Computed values

Sn$_2$Ge$_5$Si in #160
functional: r²SCAN
density of electronic states g(E) within roughly 0.2 eV on either side of the Fermi level: 0.123 states/eV per atom